First-principles data

Calculations on the neutral Cd vacancy in CdZn2O3 in Cmc2_1, no. 36 (24-atom supercell) with DFT (r2SCAN) yield an average outward breathing displacement of the defect's nearest neighbours of 0.118 angstrom and a maximum atomic displacement in the host lattice of 0.414 angstrom.
With DFT-PBE, we obtain for a neutral Al antisite on the Sn site in Ti4Mo2AlSn in R-3m, no. 166 (32-atom supercell) an average outward breathing displacement of the defect's nearest neighbours of -0.055 angstrom and a maximum atomic displacement in the host lattice of 0.057 angstrom.
With rVV10, we obtain for the neutral B vacancy (site 2 of 2) in BN in P-6m2, no. 187 (48-atom supercell) an average outward breathing displacement of the defect's nearest neighbours of 0.074 angstrom and a maximum atomic displacement in the host lattice of 0.074 angstrom.
With DFT-PBEsol, we obtain for a neutral Si vacancy (site 8 of 10) in Ge2Si5 in P1 (28-atom cell) an average outward breathing displacement of the defect's nearest neighbours of -0.384 angstrom and a maximum atomic displacement in the host lattice of 0.581 angstrom.
With DFT (r2SCAN), we obtain for the neutral Pt vacancy in geversite (PtSb2) (24-atom supercell) an average outward breathing displacement of the defect's nearest neighbours of -0.087 angstrom and a maximum atomic displacement in the host lattice of 0.117 angstrom.
With DFT-PBEsol, we obtain for the neutral Y vacancy in cubic Laves phase YRh2 (24-atom supercell) an average outward breathing displacement of the defect's nearest neighbours of -0.058 angstrom and a maximum atomic displacement in the host lattice of 0.416 angstrom.
With PBE+D3(BJ), we obtain for the neutral Ta vacancy (site 3 of 3) in Ta3NbS8 in Pmm2, no. 25 (24-atom supercell) an average outward breathing displacement of the defect's nearest neighbours of 0.019 angstrom and a maximum atomic displacement in the host lattice of 0.079 angstrom.
Calculations on the neutral Si vacancy (site 3 of 5) in SnSi5C6 in P3m1, no. 156 (36-atom supercell) with DFT-PBE yield an average outward breathing displacement of the defect's nearest neighbours of 0.257 angstrom and a maximum atomic displacement in the host lattice of 0.282 angstrom.
With DFT-PBEsol, we obtain for a neutral Au vacancy in PdAu in R-3m (under +0.75% of biaxial strain in the (0001) plane ({111} on the underlying cubic axes), 32-atom cell) an average outward breathing displacement of the defect's nearest neighbours of -0.050 angstrom and a maximum atomic displacement in the host lattice of 0.069 angstrom.
Calculations on the neutral Te vacancy in Hf3S2Se3Te in P3m1, no. 156 (36-atom supercell) with PBE+D3(BJ) yield an average outward breathing displacement of the defect's nearest neighbours of -0.024 angstrom and a maximum atomic displacement in the host lattice of 0.058 angstrom.
With DFT-PBEsol, we obtain for a neutral Sb antisite on the Pt site in SrPtSb in P-6m2, no. 187 (biaxial ε∥ = +0.75%, (0001) plane in the ordered lattice's basis, cell size 24 atoms) an average outward breathing displacement of the defect's nearest neighbours of 0.103 angstrom and a maximum atomic displacement in the host lattice of 0.646 angstrom.
Calculations on a neutral Ge antisite on the Si site (site 1 of 2) in GeSi5N8 in I-4, no. 82 (28-atom supercell) with DFT-PBEsol yield an average outward breathing displacement of the defect's nearest neighbours of 0.087 angstrom and a maximum atomic displacement in the host lattice of 0.091 angstrom.
With DFT-PBEsol, we obtain for the neutral Sn vacancy in LiLaSnP2 in Pmmm, no. 47 (30-atom supercell) an average outward breathing displacement of the defect's nearest neighbours of -0.143 angstrom and a maximum atomic displacement in the host lattice of 0.312 angstrom.
With DFT-PBEsol, we obtain for a neutral Se antisite on the Hg site (site 2 of 3) in Hg3Zn2SeTe4 in Cm, no. 8 (30-atom supercell) an average outward breathing displacement of the defect's nearest neighbours of 0.009 angstrom and a maximum atomic displacement in the host lattice of 0.624 angstrom.
With DFT-PBEsol, we obtain for the neutral Cs vacancy in Cs2HfF6 in P-3, no. 147 (27-atom supercell) an average outward breathing displacement of the defect's nearest neighbours of 0.075 angstrom and a maximum atomic displacement in the host lattice of 0.179 angstrom.
Calculations on a neutral Hf antisite on the Ag site in HfAgGa2 in P4/mmm, no. 123 (32-atom supercell) with DFT-PBE yield an average outward breathing displacement of the defect's nearest neighbours of 0.034 angstrom and a maximum atomic displacement in the host lattice of 0.116 angstrom.
Calculations on a neutral Nb-on-Ta antisite in TaNbS4 in P-6m2 (24-atom cell) with rVV10 (remark: doubtful: the cells may differ in a second way, such as a distortion that only some of them made, so their differences needn't come from the stated change) yield an average outward breathing displacement of the defect's nearest neighbours of 0.004 angstrom and a maximum atomic displacement in the host lattice of 0.062 angstrom.
Calculations on the neutral P vacancy in Al2PSb in R3m, no. 160 (28-atom supercell) with DFT-PBE yield an average outward breathing displacement of the defect's nearest neighbours of -0.452 angstrom.
With DFT-PBEsol, we obtain for a neutral C antisite on the Sn site in SnSi2C3 in I-4m2, no. 119 (30-atom supercell) an average outward breathing displacement of the defect's nearest neighbours of -0.437 angstrom and a maximum atomic displacement in the host lattice of 0.437 angstrom.
With DFT (r2SCAN), we obtain for the neutral C vacancy in Nb2CN in Imm2, no. 44 (32-atom supercell) an average outward breathing displacement of the defect's nearest neighbours of 0.034 angstrom and a maximum atomic displacement in the host lattice of 0.040 angstrom.
Calculations on the neutral Te vacancy (6-fold site) in PbGe2SeTe2 in P3m1, no. 156 (24-atom supercell) with DFT (r2SCAN) yield an average outward breathing displacement of the defect's nearest neighbours of -0.204 angstrom and a maximum atomic displacement in the host lattice of 1.147 angstrom.
With DFT-PBE, we obtain for a neutral Ga vacancy (site 2 of 2) in AlGaP2 in P3m1 (32-atom cell) an average outward breathing displacement of the defect's nearest neighbours of -0.029 angstrom and a maximum atomic displacement in the host lattice of 0.048 angstrom.
Calculations on a neutral N vacancy in delta′-NbN in P63/mmc (36-atom cell) with DFT-PBEsol yield an average outward breathing displacement of the defect's nearest neighbours of 0.004 angstrom and a maximum atomic displacement in the host lattice of 0.033 angstrom.
With DFT-PBE, we obtain for the neutral Ta vacancy in Ta2Si in Fm-3m, no. 225 (24-atom supercell) an average outward breathing displacement of the defect's nearest neighbours of -0.042 angstrom and a maximum atomic displacement in the host lattice of 0.042 angstrom.